Relaxed structures from a DFT study of these cases:
- N on O's site with added H near the interface of amorphous Al2O3 on ZnO(11-20)
- N on O's site near the interface of amorphous Al2O3 on ZnO(11-20)

They can include metastable forms and reference structures, such as a clean host or a free molecule. Learned potentials proposed many of the starting structures, and made any amorphous part.

A periodic cell (Al50NO138Zn64, charge +1), relaxed in r2SCAN:
253
Lattice="11.2082 0 0 0 10.4233 0 0 0 24.4161" pbc="T T T"
Zn 7.508 2.724 0.246
O 3.933 7.179 0.519
O 9.684 1.75 0.589
Zn 3.817 5.179 0.614
O 7.557 10.07 0.587
Zn 9.551 10.218 0.591
O 7.538 4.625 0.712
Zn 1.856 2.636 0.795
O 1.857 4.633 0.753
O 9.46 7.296 0.841
Zn 1.977 7.926 0.764
Zn 7.625 7.948 0.813
O 1.991 9.827 0.816
Zn 3.736 0.091 0.935
O 3.775 2.099 0.854
Zn 9.297 5.263 0.937
O 6.714 2.102 2.203
Zn 6.723 0.148 2.287
Zn 10.336 2.54 2.257
O 4.718 4.671 2.289
Zn 6.625 5.228 2.258
Zn 4.815 7.825 2.25
O 4.87 9.816 2.344
O 1.031 1.983 2.395
Zn 4.873 2.705 2.399
O 10.398 4.537 2.375
O 1.117 7.198 2.436
O 6.674 7.226 2.361
Zn 10.472 7.83 2.428
O 10.374 9.788 2.353
Zn 1.023 10.418 2.353
Zn 1.028 5.246 2.462
Zn 3.892 0.003 3.95
O 9.466 1.982 3.94
Zn 7.609 2.649 3.854
O 7.576 4.62 3.929
O 3.908 7.231 3.915
O 7.61 9.805 3.89
Zn 9.477 0.006 3.966
O 3.9 1.987 3.958
Zn 2.02 2.591 3.982
O 2.016 4.57 4.005
Zn 9.455 5.187 3.995
Zn 3.862 5.252 3.951
O 9.483 7.169 4.006
Zn 7.619 7.817 3.966
Zn 2.039 7.854 4.024
O 2.018 9.825 3.996
Zn 6.704 0.002 5.489
O 6.712 1.979 5.533
Zn 10.426 2.583 5.547
Zn 6.681 5.227 5.546
Zn 4.833 7.822 5.549
O 1.089 1.967 5.609
Zn 4.839 2.613 5.564
O 4.815 4.591 5.557
O 10.424 4.56 5.595
Zn 1.081 5.192 5.619
O 1.099 7.173 5.627
O 6.7 7.206 5.616
Zn 10.435 7.797 5.601
O 4.835 9.803 5.574
O 10.398 9.78 5.604
Zn 1.053 10.415 5.59
Zn 7.677 2.627 7.117
Zn 3.809 10.404 7.129
O 9.513 1.937 7.193
O 3.917 1.956 7.189
Zn 2.033 2.579 7.22
O 2.038 4.554 7.225
O 7.638 4.589 7.156
Zn 3.891 5.205 7.177
Zn 9.526 5.172 7.234
O 3.917 7.183 7.187
O 9.516 7.153 7.227
Zn 2.032 7.778 7.244
Zn 7.656 7.768 7.229
O 1.974 9.76 7.215
O 7.64 9.757 7.157
Zn 9.517 10.387 7.257
Zn 6.489 0.1 8.44
O 4.804 9.743 8.745
O 6.742 1.949 8.776
Zn 10.467 2.512 8.812
Zn 4.858 2.633 8.776
O 10.458 4.483 8.827
O 4.863 4.592 8.794
Zn 6.736 5.207 8.779
Zn 10.458 7.744 8.843
Zn 4.862 7.758 8.807
Zn 1.029 10.366 8.837
O 1.138 1.92 8.859
Zn 1.103 5.141 8.857
O 1.123 7.123 8.873
O 6.766 7.207 8.93
O 10.364 9.729 8.925
O 7.682 4.475 10.312
Zn 3.808 10.407 10.31
O 9.587 1.801 10.442
O 3.98 1.951 10.382
Zn 7.747 2.505 10.375
Zn 3.906 5.146 10.42
O 9.592 7.004 10.43
O 3.952 7.116 10.418
O 2 9.693 10.387
Zn 2.096 2.549 10.468
O 2.048 4.529 10.466
Zn 9.57 5.033 10.508
Zn 2.08 7.731 10.472
Zn 7.714 7.683 10.562
Zn 9.603 10.236 10.695
N 7.981 9.413 11.461
O 4.747 9.699 11.858
O 6.756 1.928 12.038
Zn 10.661 2.336 12.006
Zn 6.807 5.008 11.999
O 1.339 1.784 12.14
Zn 4.834 2.531 12.07
O 10.569 4.302 12.076
O 4.892 4.52 12.062
Zn 10.507 7.569 12.07
Zn 4.879 7.713 12.053
Zn 1.185 5.067 12.212
O 1.253 7.11 12.242
Zn 1.269 10.241 12.163
Zn 6.507 10.401 12.156
O 6.681 6.957 12.318
O 10.672 9.539 12.29
O 8.265 9.089 12.971
O 8.065 4.112 13.112
O 9.271 6.444 13.186
O 2.643 9.387 13.287
O 9.331 1.489 13.401
O 3.742 1.591 13.395
Al 7.796 2.443 13.423
O 2.499 4.159 13.365
O 3.77 6.778 13.425
Al 4.12 10.303 13.5
Al 4.025 5.025 13.582
Al 7.871 7.415 13.566
Al 2.288 7.721 13.607
Al 9.716 4.775 13.652
Al 2.195 2.408 13.757
Al 9.706 9.897 13.894
O 5.73 10.041 14.172
O 0.579 2.861 14.361
O 0.22 5.512 14.371
O 11.148 0.254 14.652
O 6.819 2.02 14.815
O 9.921 8.295 14.832
Al 10.406 1.927 14.853
O 4.926 4.222 14.85
O 9.527 3.669 15.09
O 1.361 8.082 15.121
Al 11.141 7.04 15.169
Al 6.825 0.293 15.342
Al 1.27 4.32 15.339
O 7.492 7.317 15.301
O 8.563 10.336 15.424
O 2.511 0.306 15.75
O 2.719 5.528 15.722
Al 1.038 9.833 15.743
O 2.526 2.962 15.765
Al 6.175 3.234 15.946
O 6.882 4.867 16.246
Al 3.784 4.146 16.256
O 4.952 7.745 16.299
Al 8.945 7.751 16.273
Al 6.262 6.523 16.422
O 10.108 1.779 16.606
O 10.28 6.62 16.646
Al 9.951 3.536 16.812
Al 3.188 1.501 16.877
O 4.669 2.688 16.926
O 0.354 4.327 16.912
O 6.315 0.082 16.996
Al 3.416 6.748 16.972
Al 9.436 0.136 17.067
O 11.101 9.713 17.212
O 7.287 2.753 17.348
O 4.568 5.398 17.444
O 8.686 8.806 17.635
Al 5.014 9.129 17.629
O 1.714 6.824 17.74
O 3.968 0.094 17.906
Al 7.43 4.589 17.913
Al 0.166 5.908 18.004
O 7.205 6.612 17.971
Al 7.005 1.259 18.208
O 9.193 4.443 18.159
O 2.141 1.611 18.421
O 3.876 7.891 18.402
O 8.653 0.72 18.601
O 2.778 4.174 18.837
Al 7.587 8.11 18.861
Al 11.115 9.039 18.874
Al 4.502 4.521 19.028
Al 1.315 3.066 19.084
O 10.666 7.32 19.127
O 6.148 9.137 19.12
Al 2.827 0.17 19.221
O 6.259 4.196 19.221
Al 2.362 7.669 19.156
O 10.851 2.4 19.345
O 1.64 9.262 19.314
O 0.392 4.766 19.434
Al 9.961 3.958 19.759
O 6.27 1.492 19.896
Al 9.669 1.268 20.067
O 10.38 9.961 20.193
O 8.631 2.781 20.303
Al 5.716 10.277 20.44
Al 6.957 3.146 20.508
O 2.179 6.661 20.497
O 8.139 7.744 20.487
Al 2.302 4.822 20.662
Al 9.783 6.97 20.652
O 3.913 10.321 20.674
O 4.175 4.747 20.772
O 1.772 3.043 20.854
O 9.457 5.239 20.91
O 6.858 4.39 21.8
O 11.023 7.635 21.772
O 6.632 9.667 21.828
O 1.373 0.183 22.031
O 10.133 1.196 21.967
Al 10.87 9.951 21.962
Al 5.266 5.094 22.099
O 5.443 6.856 22.139
Al 7.089 7.797 22.109
Al 1.639 1.992 22.204
Al 1.593 7.101 22.154
O 1.813 5.275 22.361
Al 3.127 10.128 22.351
Al 8.628 4.951 22.508
O 2.918 8.287 22.546
O 3.286 1.594 22.735
O 8.466 6.803 22.777
O 8.76 3.307 23.114
Al 10.105 2.284 23.37
Al 4.568 7.935 23.408
O 10.163 9.234 23.444
O 0.662 2.807 23.492
O 4.612 4.187 23.502
O 6.114 1.588 23.634
O 10.282 5.326 23.597
Al 10.219 7.369 23.554
O 4.508 9.824 23.58
Al 6.353 10.176 23.6
Al 4.545 2.412 23.676
Al 0.826 5.065 23.766
O 6.382 8.261 23.804
O 0.864 6.986 23.921

A periodic cell (Al50NO138Zn64, charge +2, net moment 1 μB), relaxed in r2SCAN:
253
Lattice="11.2082 0 0 0 10.4233 0 0 0 24.4161" pbc="T T T"
Zn 7.527 2.716 0.243
O 3.932 7.177 0.515
O 9.654 1.757 0.579
Zn 3.812 5.177 0.619
O 7.555 10.072 0.603
Zn 9.544 10.223 0.596
O 7.544 4.619 0.701
O 3.767 2.099 0.849
Zn 1.848 2.634 0.787
O 1.852 4.636 0.757
O 9.455 7.302 0.846
Zn 1.982 7.927 0.774
Zn 7.62 7.956 0.835
O 1.986 9.829 0.799
Zn 3.73 0.093 0.931
Zn 9.295 5.271 0.945
O 6.698 2.096 2.204
Zn 6.62 5.212 2.246
Zn 6.706 0.145 2.297
Zn 10.318 2.535 2.25
O 4.712 4.665 2.29
Zn 4.807 7.813 2.254
O 4.86 9.803 2.333
Zn 1.011 10.414 2.334
O 1.01 1.977 2.378
Zn 4.86 2.7 2.396
O 10.389 4.531 2.379
O 1.104 7.191 2.429
O 6.662 7.209 2.362
Zn 10.461 7.828 2.437
O 10.364 9.785 2.356
Zn 1.017 5.239 2.464
O 3.876 1.973 3.947
O 9.441 1.969 3.928
Zn 7.585 2.636 3.854
O 7.559 4.606 3.929
Zn 3.849 5.239 3.948
O 3.888 7.216 3.911
O 7.59 9.787 3.895
Zn 3.869 10.413 3.923
Zn 1.999 2.579 3.96
O 2.003 4.556 4.004
Zn 9.435 5.175 3.991
O 9.462 7.156 4.006
Zn 2.022 7.842 4.018
Zn 7.597 7.8 3.97
O 1.995 9.812 3.982
Zn 9.451 10.417 3.959
O 6.683 1.956 5.533
Zn 4.814 2.595 5.549
Zn 10.392 2.57 5.53
Zn 6.658 5.207 5.54
Zn 4.805 7.802 5.55
O 4.81 9.781 5.54
Zn 6.676 10.402 5.488
O 1.05 1.949 5.579
O 10.4 4.545 5.598
O 4.795 4.571 5.558
Zn 1.056 5.178 5.603
O 1.066 7.155 5.614
O 6.673 7.185 5.62
Zn 10.406 7.782 5.599
O 10.358 9.763 5.609
Zn 1.008 10.398 5.557
Zn 7.637 2.598 7.113
Zn 3.743 10.392 7.057
O 3.873 1.941 7.172
O 9.478 1.92 7.184
Zn 1.997 2.569 7.166
O 2.01 4.539 7.218
O 7.612 4.562 7.16
Zn 3.871 5.174 7.174
Zn 9.493 5.158 7.219
O 3.886 7.147 7.185
O 9.482 7.139 7.233
Zn 7.62 7.75 7.228
Zn 2.01 7.753 7.219
O 1.915 9.731 7.187
O 7.614 9.735 7.169
Zn 9.482 10.372 7.255
Zn 6.416 0.047 8.428
O 4.712 9.719 8.633
O 1.093 1.891 8.807
O 6.703 1.897 8.776
Zn 10.437 2.519 8.769
Zn 4.822 2.569 8.761
O 4.84 4.526 8.792
O 10.431 4.486 8.833
Zn 1.081 5.137 8.834
Zn 6.697 5.174 8.768
Zn 10.417 7.736 8.833
Zn 4.822 7.755 8.809
Zn 1.027 10.336 8.817
O 1.077 7.118 8.863
O 6.727 7.176 8.938
O 10.338 9.723 8.951
Zn 2.107 2.529 10.335
O 7.66 4.443 10.31
Zn 3.888 10.325 10.338
O 9.533 1.811 10.415
O 3.975 1.893 10.416
Zn 7.677 2.472 10.359
O 2.025 4.499 10.446
Zn 3.901 5.076 10.416
O 3.913 7.025 10.393
Zn 2.095 7.72 10.407
O 2.031 9.687 10.376
Zn 9.535 5.045 10.489
O 9.542 7.032 10.451
Zn 7.619 7.623 10.579
Zn 9.63 10.291 10.689
O 5.205 9.404 11.376
N 8.077 9.322 11.532
Zn 10.597 2.387 11.93
O 1.26 1.783 12.006
Zn 6.807 4.958 12.003
Zn 10.534 7.575 12.045
Zn 4.876 7.65 12.019
O 6.784 1.843 12.095
Zn 4.835 2.48 12.088
O 10.584 4.337 12.066
O 4.906 4.468 12.082
Zn 1.304 10.213 12.122
Zn 1.193 5.134 12.165
O 1.275 7.166 12.232
O 6.714 6.901 12.342
O 10.654 9.561 12.3
Zn 6.28 10.419 12.448
O 8.165 9.16 12.953
O 8.11 4.103 13.104
O 9.314 6.475 13.215
O 2.807 9.414 13.204
O 2.509 4.206 13.304
O 9.384 1.485 13.413
O 3.639 1.65 13.435
Al 7.844 2.44 13.443
Al 2.096 2.499 13.441
O 3.805 6.769 13.42
Al 4.046 5.017 13.603
Al 7.878 7.381 13.579
Al 2.358 7.757 13.562
Al 9.76 4.794 13.655
Al 9.743 9.955 13.918
Al 3.769 0.078 14.212
O 5.527 10.162 14.309
O 0.667 2.868 14.371
O 0.263 5.515 14.372
O 0.018 0.286 14.656
O 6.853 2.035 14.827
O 9.956 8.343 14.803
Al 10.468 1.966 14.855
O 4.93 4.199 14.873
O 9.575 3.663 15.075
Al 11.179 7.062 15.134
O 1.408 8.131 15.07
O 7.512 7.367 15.305
Al 6.809 0.33 15.396
Al 1.309 4.314 15.401
O 8.553 10.34 15.41
O 2.681 0.255 15.67
O 2.763 5.533 15.707
Al 1.071 9.832 15.752
O 2.49 3.003 16.027
Al 6.211 3.264 15.953
O 6.905 4.905 16.245
Al 3.809 4.148 16.311
O 4.967 7.772 16.31
Al 8.984 7.797 16.259
Al 6.287 6.56 16.434
O 10.13 1.784 16.592
O 10.316 6.674 16.617
Al 9.939 3.542 16.828
O 4.74 2.668 16.928
O 0.322 4.364 16.91
O 6.332 0.117 17.044
Al 3.225 1.57 16.963
Al 3.438 6.748 16.981
Al 9.452 0.157 17.08
O 11.154 9.737 17.201
O 7.348 2.793 17.341
O 4.593 5.407 17.464
O 8.728 8.841 17.631
O 1.732 6.833 17.725
Al 5.029 9.129 17.68
O 3.947 0.082 17.897
Al 7.449 4.636 17.928
Al 0.168 5.923 18.002
O 7.227 6.651 17.974
Al 7.035 1.314 18.233
O 9.211 4.491 18.164
O 3.898 7.88 18.421
O 2.146 1.591 18.458
O 8.676 0.746 18.602
O 2.815 4.167 18.855
Al 7.622 8.144 18.87
Al 11.137 9.042 18.875
Al 1.334 3.079 19.1
Al 4.526 4.555 19.069
O 10.675 7.326 19.119
O 6.169 9.151 19.139
O 6.283 4.215 19.229
Al 2.375 7.656 19.163
Al 2.841 0.157 19.258
O 10.864 2.42 19.325
O 1.659 9.25 19.312
O 0.418 4.777 19.427
Al 9.984 3.98 19.763
O 6.291 1.517 19.909
Al 9.696 1.286 20.078
O 10.4 9.974 20.174
O 8.652 2.802 20.291
Al 6.984 3.173 20.532
O 2.188 6.655 20.502
O 8.165 7.769 20.488
Al 5.748 10.298 20.465
Al 2.321 4.823 20.692
Al 9.799 6.989 20.664
O 3.944 10.321 20.68
O 4.193 4.763 20.802
O 1.778 3.052 20.867
O 9.486 5.257 20.916
O 6.881 4.418 21.809
O 11.045 7.685 21.762
O 6.663 9.68 21.842
O 1.391 0.178 22.008
O 10.149 1.191 21.953
Al 10.885 9.934 21.955
Al 5.288 5.109 22.128
O 5.461 6.87 22.14
Al 7.106 7.812 22.121
Al 1.647 1.985 22.208
Al 1.605 7.116 22.16
O 1.818 5.287 22.375
Al 3.142 10.13 22.36
Al 8.658 4.965 22.519
O 2.933 8.291 22.542
O 3.299 1.593 22.729
O 8.495 6.824 22.767
O 8.777 3.309 23.088
Al 10.112 2.277 23.363
Al 4.58 7.939 23.413
O 10.164 9.249 23.448
O 0.667 2.78 23.495
O 4.624 4.19 23.512
O 6.124 1.592 23.633
O 10.286 5.335 23.604
Al 10.219 7.391 23.566
O 4.521 9.826 23.583
Al 6.363 10.182 23.615
Al 4.552 2.414 23.68
Al 0.829 5.096 23.78
O 6.394 8.264 23.81
O 0.861 7.005 23.918

A periodic cell (Al50NO138Zn64, charge +2, net moment 1 μB), relaxed in r2SCAN:
253
Lattice="11.2082 0 0 0 10.4233 0 0 0 24.4161" pbc="T T T"
Zn 7.499 2.724 0.22
O 3.93 7.178 0.516
O 9.693 1.743 0.587
Zn 3.814 5.177 0.598
O 7.561 10.065 0.576
Zn 9.554 10.215 0.577
O 7.542 4.62 0.709
Zn 1.975 7.926 0.75
O 3.771 2.097 0.838
Zn 1.853 2.627 0.78
O 1.859 4.626 0.753
O 9.466 7.285 0.847
Zn 7.636 7.944 0.797
O 1.987 9.825 0.81
Zn 3.732 0.09 0.902
Zn 9.302 5.252 0.928
O 6.71 2.115 2.177
Zn 10.337 2.549 2.24
Zn 6.621 5.246 2.233
Zn 4.813 7.842 2.23
Zn 1.014 0.006 2.335
Zn 6.72 0.162 2.26
O 4.718 4.686 2.284
O 4.868 9.83 2.322
O 1.028 1.991 2.391
Zn 4.869 2.719 2.368
O 10.404 4.545 2.379
Zn 1.034 5.253 2.449
O 1.121 7.205 2.439
O 6.67 7.238 2.352
Zn 10.478 7.84 2.418
O 10.369 9.794 2.35
Zn 7.612 2.696 3.798
Zn 3.879 0.038 3.904
Zn 9.469 0.031 3.946
O 3.897 2.021 3.939
O 9.459 2.009 3.934
O 7.581 4.665 3.92
Zn 3.865 5.283 3.934
O 3.923 7.259 3.921
Zn 7.626 7.857 3.918
O 7.601 9.836 3.88
Zn 2.017 2.611 3.963
O 2.026 4.59 4.003
Zn 9.462 5.217 3.978
O 9.485 7.199 4.019
Zn 2.054 7.883 4.003
O 2.012 9.849 3.984
Zn 6.658 0.093 5.442
O 6.686 2.061 5.478
Zn 10.437 2.629 5.512
Zn 4.817 2.695 5.526
Zn 6.688 5.282 5.524
Zn 4.839 7.878 5.538
O 4.819 9.845 5.529
Zn 1.058 0.021 5.575
O 1.084 1.997 5.603
O 10.436 4.606 5.591
O 4.821 4.672 5.57
Zn 1.101 5.218 5.606
O 1.138 7.199 5.637
O 6.716 7.263 5.627
Zn 10.49 7.819 5.574
O 10.401 9.794 5.584
Zn 7.709 2.611 7.018
Zn 7.819 8.044 6.969
Zn 3.822 0.062 7.073
O 3.886 2.031 7.138
O 7.666 4.617 7.123
O 7.609 9.943 7.103
Zn 9.539 0.014 7.222
O 9.536 1.979 7.176
Zn 2 2.624 7.214
O 2.056 4.6 7.224
Zn 9.544 5.205 7.223
Zn 3.9 5.277 7.186
O 9.508 7.195 7.236
O 4.004 7.259 7.246
Zn 2.076 7.821 7.237
O 1.995 9.793 7.195
Zn 6.631 0.231 8.677
Zn 6.712 4.686 8.749
O 4.798 9.945 8.7
O 6.743 2.226 8.778
Zn 10.469 2.475 8.821
Zn 4.75 2.598 8.764
O 10.475 4.462 8.8
O 4.818 4.601 8.816
Zn 10.517 7.774 8.82
Zn 1.09 10.386 8.837
O 1.15 1.945 8.879
Zn 1.126 5.15 8.857
O 1.173 7.132 8.861
Zn 4.76 8.032 8.862
O 10.424 9.743 8.854
O 7.086 8.319 9.678
N 7.535 9.574 10.051
Zn 3.855 0.005 10.37
O 9.533 1.75 10.441
O 3.969 1.973 10.413
Zn 7.741 2.507 10.449
O 7.671 4.798 10.394
O 9.748 6.965 10.426
O 4.026 7.143 10.407
O 2.044 9.688 10.391
Zn 2.082 2.556 10.52
O 2.044 4.547 10.489
Zn 9.706 4.957 10.505
Zn 3.905 5.162 10.461
Zn 2.102 7.726 10.481
Zn 9.473 10.101 10.565
Zn 7.877 6.957 10.821
O 4.89 9.7 11.869
O 6.791 1.767 12.035
Zn 10.643 2.246 12.019
Zn 4.867 2.471 12.097
O 10.574 4.232 12.088
O 4.84 4.479 12.108
Zn 10.532 7.562 12.123
Zn 4.894 7.714 12.093
Zn 1.201 10.197 12.145
O 1.324 1.735 12.157
Zn 1.176 5.045 12.241
Zn 6.701 4.961 12.216
O 1.26 7.106 12.236
O 10.533 9.546 12.182
Zn 6.717 10.16 12.271
O 6.685 6.945 12.418
O 8.068 4.01 13.058
O 9.198 6.408 13.105
O 8.12 9.165 13.074
O 2.671 9.367 13.204
O 9.313 1.442 13.41
O 3.748 1.566 13.39
Al 7.78 2.358 13.441
O 2.451 4.118 13.408
O 3.758 6.754 13.406
Al 4.144 10.285 13.498
Al 9.693 4.746 13.641
Al 2.296 7.722 13.598
Al 3.962 5.003 13.655
Al 7.912 7.504 13.656
Al 2.19 2.335 13.82
Al 9.594 9.881 13.893
O 0.188 5.507 14.342
O 5.656 9.971 14.297
O 0.561 2.815 14.373
O 11.099 0.187 14.603
O 6.79 1.968 14.821
O 9.864 8.224 14.785
Al 10.392 1.88 14.855
O 4.928 4.181 14.859
O 9.503 3.644 15.075
O 1.343 8.088 15.087
Al 11.139 7.027 15.174
Al 1.272 4.299 15.301
Al 6.798 0.245 15.394
O 7.496 7.278 15.362
O 8.55 10.326 15.483
O 2.445 0.357 15.66
O 2.752 5.513 15.675
Al 1.005 9.83 15.722
O 2.522 2.95 15.763
Al 6.168 3.191 15.963
Al 3.784 4.113 16.277
O 6.881 4.826 16.255
O 4.953 7.704 16.309
Al 8.945 7.723 16.314
Al 6.26 6.478 16.454
O 10.126 1.761 16.607
O 10.297 6.615 16.653
Al 9.964 3.522 16.795
Al 3.171 1.47 16.857
O 4.66 2.642 16.925
O 0.356 4.33 16.87
Al 3.434 6.722 16.974
O 6.309 0.053 17.052
Al 9.435 0.128 17.093
O 11.094 9.688 17.196
O 7.288 2.715 17.351
O 4.575 5.363 17.442
Al 5.013 9.089 17.64
O 1.729 6.794 17.715
O 8.7 8.779 17.675
O 3.906 0.02 17.832
Al 7.438 4.547 17.921
Al 0.182 5.883 17.997
O 7.207 6.573 17.997
O 9.204 4.412 18.148
Al 7.013 1.237 18.235
O 2.143 1.584 18.411
O 3.887 7.845 18.418
O 8.662 0.705 18.619
O 2.789 4.144 18.826
Al 7.58 8.077 18.883
Al 11.108 9.014 18.869
Al 4.509 4.496 19.037
Al 1.326 3.037 19.092
O 10.686 7.291 19.124
Al 2.358 7.638 19.146
O 6.137 9.097 19.139
Al 2.823 0.134 19.198
O 6.261 4.159 19.225
O 1.635 9.231 19.297
O 10.862 2.373 19.354
O 0.4 4.734 19.412
Al 9.969 3.934 19.754
O 6.274 1.466 19.913
Al 9.678 1.248 20.082
O 10.386 9.938 20.192
O 8.637 2.765 20.304
Al 5.719 10.25 20.449
Al 6.963 3.123 20.522
O 2.166 6.634 20.488
O 8.151 7.72 20.5
Al 9.796 6.95 20.647
O 3.913 10.3 20.648
Al 2.31 4.803 20.665
O 4.178 4.735 20.773
O 1.782 3.03 20.855
O 9.473 5.22 20.908
O 6.865 4.378 21.801
O 11.026 7.624 21.771
O 6.643 9.648 21.831
O 1.377 0.164 22.021
O 10.136 1.173 21.97
Al 10.875 9.925 21.96
Al 5.273 5.085 22.096
O 5.448 6.845 22.137
Al 1.596 7.085 22.147
Al 7.096 7.779 22.115
Al 1.642 1.971 22.198
Al 3.129 10.111 22.33
O 1.822 5.261 22.363
Al 8.635 4.938 22.503
O 2.92 8.27 22.535
O 3.292 1.576 22.72
O 8.469 6.785 22.791
O 8.764 3.293 23.11
Al 10.111 2.27 23.365
Al 4.569 7.923 23.399
O 10.167 9.217 23.446
O 0.669 2.79 23.486
O 4.616 4.179 23.499
O 6.113 1.578 23.622
O 10.289 5.31 23.597
Al 10.222 7.355 23.553
O 4.51 9.811 23.562
Al 6.356 10.166 23.593
Al 4.544 2.403 23.66
Al 0.832 5.056 23.764
O 6.38 8.249 23.807
O 0.866 6.973 23.919
